Calculated properties

Calculations on a Si-on-Te substitution (Si_Te) in ZnTe in F-43m, cubic with DD-RSH-CAM yield a maximum stable charge state of 1 e.

Calculations on a shorted capacitor of polar (Pca21) Hf0.5Zr0.5O2 (001) between N-ended NbN(111) electrodes (8 cation planes thick, ordered alloy, rock-salt NbN strained to fit the film, abrupt single-domain model, polarization counted from cubic fluorite) with LDA on r2SCAN+rVV10 geometries (remark: the same calculation in HSE06 missed its lab check; an electrode reconstructed) yield a hole Schottky barrier height with polarization pointing toward the interface of 0.75 eV.

Calculations on the ligand transfer Cl* + H(Me2amd) → Me2amd* + HCl (Me2amd = N,N'-dimethylacetamidinate), which hands Me2amd to a top Hf atom (originally bonded to 4 O and 3 Cl) on Cl-terminated m-HfO2(-111) (9.2 Cl nm⁻²) (1.31 nm² surface cell) with RPBE//r2SCAN+rVV10 (remark: not checked against measurements; a far lower form of the product probably exists; a surface atom is also pulled from its site; includes the strain of a crowded layer; the product has a lower form) yield a reaction energy ΔE = E(separated products) − E(separated reactants) of 1.61 eV.

With HSE06-D3(BJ)//r2SCAN+rVV10, we obtain for the etch step (*Si)3SiBr + H2O(g) → (*Si)2SiBr(OH) + *SiH (H2O breaking the Si-Si back bond) on Si(111) with a monolayer of Br (one on each outermost Si atom) (1.15 nm² surface cell) (remark: not checked against measurements) a ΔE_ads prior to reaction (< 0 when bound) of -0.15 eV.

With r2SCAN+rVV10, we obtain for a shorted capacitor of polar (Pca21) HfO2 (001) between W(110) electrodes (8 cation planes thick, bcc W strained to fit the film, abrupt single-domain model, polarization counted from cubic fluorite, with 1/2 O added and 1/2 H added for each outermost cation at its top interface) (remark: not checked against measurements) a polarisation-induced change in mean electron barrier Δφn (both interfaces, up state minus down state) of -0.27 eV, an energy difference between polarization states (up minus down) of 0.06 J/m2 and a top electrode (TE) bias at which neither polarisation direction is energetically favoured (first-order approximation) of -0.06 V.

With optB88-vdW//rev-vdW-DF2, we obtain for RhCl(PF3) adsorbed on Rh(100) (remark: the same calculation in rev-vdW-DF2 missed its lab check) a formation energy referenced to solid Rh and gas-phase HCl, HF, PH3 and H2 of -3.87 eV.

With DFT (r2SCAN), we obtain for a Sn-on-Al substitution (Sn_Al) in rhombohedral LaAlO3 (charge -1, atom: Al with 6 O at 1.79 to 1.94 Å, 3.7 Å from the defect) a ground-state q_Bader(Al) of 2.51 e and a defect-induced change in the Bader charge on aluminum of -0.01 e.

Calculations on the reaction H2(g) → H* + H* (dissociative adsorption) at the two atoms of one dimer (bare As and bare As) on clean AlAs(001)-c(4×4)β (the dimer is the middle one of its block, 1.28 nm² cell) with HSE06-D3(BJ)//r2SCAN+rVV10 (remark: not checked against measurements; other bonds change too) yield an energy of reaction, from isolated reactants to product of 1.10 eV.

Calculations on FE PbZr0.5Ti0.5O3 (tetragonal, P4mm, (001) orientation) contacted on both sides by TiC(001) electrodes shorted together (16 cation planes thick, ending in (Zr,Ti)O2 below and PbO above, ordered alloy, rock-salt TiC strained to fit the film, abrupt single-domain model) with LDA on r2SCAN+rVV10 geometries (remark: not checked against measurements; the electrode is strained by up to 7.7%; carriers spilled into the film in r2SCAN+rVV10, so barriers and fields reflect a pinned band edge, not the interface) yield a polarisation-induced change in mean electron barrier Δφn (both interfaces, up state minus down state) of -0.29 eV.

With PBEsol on r2SCAN geometries, we obtain for an extra Al atom in amorphous HfAl2O5 (charge +3, mean over cells) (remark: not checked against measurements; a learned potential made the glass; a saddle is unconfirmed; may be too low, as a lower state was found; a lower path may be missing; the glass settles at the lowest site, which raises the barrier) a migration barrier over 10 Å from the lowest-energy site of 3.78 eV.

With PBE0-D3(BJ)/SMD//B3LYP-D4, we obtain for the HF2⁻-induced splitting of the Si–N bond of the water-solvated silicon nitride cluster SiF3-NHSiH3 (explicit solvation +1 H₂O, etchant 1 mol·L⁻¹, associative alternative to the lowest path located) (remark: this method missed its lab check; rough, as a constrained structure stands in for a saddle; the vibrations don't confirm a saddle; with so few waters the barrier may be far off; ωB97M-V's Si-N barriers are far below those from measured etch rates) a ΔG‡(25 °C, largest rise from reactants or any earlier minimum) of 35.0 kJ mol⁻¹.

With rev-vdW-DF2, we obtain for SiH4* → SiH3* + H* over Si-terminated CoSi2(111) in the presence of 6.3 CH2CHCH2 per nm² (surface cell area 1.12 nm²) (remark: this method missed its lab check on clean surfaces' barriers; the barrier may be too high, as the path starts above the reactants' lowest state; the surface itself rearranges; the layer rearranges into a higher form than its reference, and a lower one may exist; the search may have missed a lower arrangement of the layer; the barrier may be too low, as DFT didn't follow the whole path) a transition-state energy referenced to the vapour-phase reactant of 2.07 eV.

With PBE0-D3(BJ)//ωB97X-D3(BJ), we obtain for the gas-phase dissociative ionization e⁻ + Cr(CO)4(NCMe) → Cr(CO)4⁺ + MeCN + 2 e⁻ (NCMe: acetonitrile) (remark: not checked against measurements; a ground state's spin is unsure) a minimum energy thermochemically required for the reaction at 0 K of 8.34 eV.

With HSE06 on r2SCAN geometries, we obtain for an O atom (bonded to 2 In and 1 Ga at 1.89 to 2.15 Å) in amorphous In-Ga oxide (In:Ga = 1:2) (defect-free, quenched sample 8) (remark: such values missed their lab check; a learned potential made the glass) a ¹⁷O C_Q of 5.18 MHz.

Calculations on a free-standing (0001) slab, 0.87 nm thick, of TaSi2 in P6222, hexagonal (4-atomic-layer film with current flowing along [10-10] at 300 K) with RPBE on rescaled r2SCAN geometries (remark: not checked against measurements) yield a ballistic electrical conductance per unit width with a rigid -0.2 eV shift of the Fermi level of 6.14 G₀/nm, a ballistic electrical conductance per unit width with a rigid -0.1 eV shift of the Fermi level of 6.22 G₀/nm, a ballistic electrical conductance per unit width with a rigid +0.1 eV shift of the Fermi level of 6.56 G₀/nm and a ballistic electrical conductance per unit width with a rigid +0.2 eV shift of the Fermi level of 6.38 G₀/nm.

With LAK on r2SCAN geometries, we obtain for a Zn atom (bonded to 4 O; 2.79 Å from the defect) at interstitial H (charge -1; as a hydroxyl; nearest metals Ga at 2.4 Å, Ga at 2.4 Å, Ga at 2.7 Å, Zn at 2.8 Å and Ga at 3.1 Å) in amorphous oxide of Ga and Zn in the atomic ratio 2:1 (remark: such values missed their lab check; a learned potential made the glass; metals trap two of the electrons; includes a lasting rearrangement of the glass) a QCC C_Q for Zn-67 of 31.2 MHz.

Calculations on a Ga atom (bonded to 5 O; 3.71 Å from the defect) at interstitial H (charge -1; as H on metal; nearest metals Ga at 1.6 Å, In at 1.9 Å, Ga at 2.9 Å, In at 3.3 Å and Ga at 3.4 Å) in In-Ga-Zn oxide (amorphous, 2:3:1 metal atomic ratio) with LAK on r2SCAN geometries (remark: such values missed their lab check; a learned potential made the glass; usually not the lowest form at this charge; includes a lasting rearrangement of the glass) yield a ⁷¹Ga NMR quadrupolar coupling parameter C_Q of -10.7 MHz.

With hybrid DFT (HSE06), we obtain for a Ga-on-Al substitution paired with a Cl-on-O substitution (Ga_Al–Cl_O) in sapphire (Al2O3) (lowest formation energy configuration for each q) (remark: not checked against measurements) a change in charged-state formation energy at EF = VBM, q = -1, hydrostatic ΔV/V = -1.5% of 602 meV, a change in charged-state formation energy at EF = VBM, q = -1, hydrostatic ΔV/V = +1.5% of -596 meV, a ΔE_form (-2% biaxial strain, (001) plane, q = -1, EF at VBM) of 1417 meV, a ΔE_form (+2% biaxial strain, (001) plane, q = -1, EF at VBM) of -1590 meV, a formation enthalpy change of the defect in charge state -1 with uniaxial loading along [100] to -1% strain, preferred orientation, Fermi energy at the valence-band edge of 205 meV and a formation enthalpy change of the defect in charge state -1 with uniaxial loading along [100] to +1% strain, preferred orientation, Fermi energy at the valence-band edge of -318 meV.

Calculations on a nitrogen dangling bond with three Ga neighbours plus an added F atom, near the interface of SiO2 grown on the polar faces of GaN (at a depth of 1.1 Å in GaN, measured from interface 2 between its N face (000-1) and SiO2) with hybrid DFT (HSE06) (remark: one site in one model; the site was built around H, so may be tight; a lower structure may be missing; not checked against measurements) yield a F binding energy at fixed charge state q = 0 (free-atom reference, positive = bound) of 2.22 eV, an energy cost of removing the bound F as a free atom with the Fermi energy at the valence band edge Ev of GaN of 2.22 eV and a fluorine binding energy referenced to the isolated atom (Fermi energy at the center of the GaN bandgap, positive if favorable) of 2.22 eV.

Calculations on an antiparallel bilayer of CdI2-type ZnBr2 on HfSe2 with AbC BaC stacking (registry given bottom first, anions in caps, strained to a shared lattice constant a) with optB86b-vdW (remark: not checked against measurements; sensitive to the choice of valence shells) yield a relative stacking energy (AbC AcB set to zero) of 9.08 meV per unit cell and an interlayer spacing d (between the facing atomic planes) of 3.228 angstrom.

Calculations on a Ga atom (bonded to 4 O; 2.63 Å from the defect) at interstitial H (charge -1; as H on metal; nearest metals Ga at 1.7 Å, Zn at 1.9 Å, Ga at 2.5 Å, Ga at 2.6 Å and Ga at 3.2 Å) in amorphous In-Ga-Zn oxide (In:Ga:Zn = 1:4:1) with LAK on r2SCAN geometries (remark: such values missed their lab check; a learned potential made the glass; usually not the lowest form at this charge) yield a ⁷¹Ga NMR quadrupolar coupling parameter C_Q of 13.2 MHz.

Calculations on randomly distributed substitutional Ge on W sites in W in Im-3m, cubic (3.0 defects per 100 lattice sites, static lattice, directionally averaged) with PBEsol + Kubo-Greenwood (remark: spin-orbit coupling, which is left out, would probably raise it) yield an electrical resistivity in the T → 0 limit of 25.6 micro-ohm cm and a specific residual resistivity of the defects ρ0/c of 8.5 μΩ cm per % of sites.

Calculations on the band of the Si-O stretch of OH bonded to Si (mixed with the bend of OH bonded to Si; motion of the slab's own bonds; 6 modes per cell) at the reacting site before the step O-H* + Mo(NtBu)2(NMe2)2 → O-Mo(NtBu)2(NMe2)* + HNMe2 on α-cristobalite SiO2(101) with 4.9 single silanols per nm² (1.6 nm² cell) with r2SCAN+rVV10 (remark: not checked against measurements) yield a per-cell infrared absorption intensity for light polarized normal to the surface of 480 km/mol.

With HISS, we obtain for an Y-on-Ti substitution (Y_Ti) in anatase (TiO2) (μ_tot(q = +1) = 2 μB, μ_tot(q = 0) = 1 μB) (remark: the same atoms are lower as another defect; such values missed their lab check) a free-to-bound emission linewidth at 0 K (electron capture in charge state +1) of 0.62 eV.

Calculations on the reaction O-In(acac)2* + H2O → O-In(OH)(acac)* + Hacac (co-reactant's ligand exchange; following O-H* + In(acac)3 → O-In(acac)2* + Hacac; the grafted In is bonded to one O and one OH of the surface) on hydroxylated rutile SnO2(110) with 4.7 terminal and 4.7 bridging OH groups per nm² (1.29 nm² surface cell) with r2SCAN+rVV10 (remark: not checked against measurements; sensitive to the slab's thickness) yield an adsorption energy of the reactant before it reacts (negative values mean binding) of -0.79 eV and a reaction energy for the lowest-energy site found, between separated reactants and separated products of 0.57 eV.

With harmonic transition-state theory on optB88-vdW//rev-vdW-DF2, we obtain for the reaction SiH3N(CH3)2* → N(CH3)2* + SiH3* on Si-terminated tetragonal WSi2(112) precovered with 9.6 CO per nm² (1.24 nm² cell) (remark: the same calculation in rev-vdW-DF2 missed its lab check on clean surfaces' barriers; the layer has a lower arrangement that the search missed; the surface itself rearranges; counts from the reactant's rearranged layer; the top may be too high, as its layer is in a higher form than the reactant's; the search may have missed a lower arrangement of the layer; may include a further rebuilding of the surface; the layer is metastable; may be too fast, as any rise to the separated fragments isn't counted) a log10 of the reactive sticking coefficient at 300 °C, neglecting site blocking by the layer of -11.3.

Calculations on Al on Y's site next to Ge on Y's site in cubic Y2O3 in Ia-3 (charge 0, spin 1/2, on the Y site with 6 O at a mean 2.28 Å and the Y site with 6 O at a mean 2.28 Å, about C1 symmetry, nucleus: Y with 6 O at 2.25 to 2.37 Å, 3.79 Å from the atom with the most spin) with hybrid DFT (HSE06) (remark: this charge is never the stable one; the isotropic part lacks core polarization) yield a smallest-magnitude principal value of the ⁸⁹Y hyperfine tensor of -6.25 MHz, a ⁸⁹Y HFC principal value (middle in magnitude) of -6.29 MHz and a largest-magnitude principal component of A(⁸⁹Y) of -8.60 MHz.

With DFT (r2SCAN), we obtain for V_Si near the Al2O3/Si(001) interface (8.6 Å deep on the Si side of interface 1, upper Si(001)/Al2O3, 4-fold Si-bonded site, Fermi level at the valence-band maximum of Si, relative to Si) (remark: one site in one model; not checked against measurements) an E_form(q = -2) of 5.15 eV.

Calculations on an O atom (neighbours Ga at 1.83 Å (which has 4 O), Ga at 1.84 Å (4 O), Zn at 2.13 Å (4 O); 3.5 Å from the defect) at an O vacancy (charge +2; the missing O was bonded to 1 Ga and 2 Zn; nearest metals Ga at 1.9 Å, Zn at 2.6 Å, Zn at 3.0 Å, Ga at 3.0 Å and Zn at 3.6 Å) in amorphous oxide of Ga and Zn in the atomic ratio 1:2 (1 eV smearing, energy calibration from the experimental ZnO peak position) with LAK with a full core hole on r2SCAN geometries (remark: not checked against measurements; a learned potential made the glass) yield an O K-edge absorption cross section at the 1st of 4 peaks of 0.98 Mb, an O K-edge XAS intensity at the top of peak 2 of 4 (as a cross section) of 0.98 Mb, a σ_abs at the 3rd of 4 O K-edge peaks of 0.49 Mb and an O K-edge absorption cross section at the 4th of 4 peaks of 0.48 Mb.

Calculations on the nearest metal to an H on metal at an O vacancy holding two H (charge 0) in amorphous oxide of In and Zn in the atomic ratio 5:1 with LAK on r2SCAN geometries (remark: such values missed their lab check, which had only other elements; a learned potential made the glass; some sites aren't minima in HSE06; some sites include a lasting rearrangement of the glass) yield a mean absolute ¹¹⁵In NQCC (C_Q) for 12 sites occupied by In of 256 MHz, a smallest absolute ¹¹⁵In quadrupole coupling constant C_Q among 12 sites where the atom is In of 136 MHz, an upper end of the range of ¹¹⁵In C_Q magnitudes at 12 indium sites of 398 MHz, a site-to-site variation in the absolute ¹¹⁵In quadrupole coupling constant C_Q (1σ, 12 indium sites) of 82 MHz, a ¹¹⁵In quadrupole coupling constant magnitude C_Q averaged over the 6 sites where the ¹¹⁵In bonds to 4 O and 1 H of 265 MHz and a ¹¹⁵In quadrupole coupling constant magnitude C_Q averaged over the 3 sites where the ¹¹⁵In bonds to 5 O and 1 H of 303 MHz.

With r2SCAN ΔSCF on r2SCAN+rVV10 geometries, we obtain for a surface Co atom (bonded to 9 Co, and to Cl of the adsorbate; 0.1 Å above the adsorbate-free surface's top heavy atom; one of 4 alike) beside intact adsorbed HfCp2Cl2 on Co(0001) (clean surface) (areal coverage of 1.19 per square nanometer) (remark: its lab check passed, but had no case like this; its calibration, in a metal, may not carry over; about the mean of a spin-split line) a Co 2p3/2 binding energy (referenced to the Fermi level, calibrated to one measured line) of 778.29 eV.

Calculations on an P atom occupying an W site in amorphous WSi2 (sample mean, one value per site) with DFT (r2SCAN) (remark: not checked against measurements; a learned potential made the glass) yield a formation energy of the substitutional atom, bulk P and W references of 1.43 eV.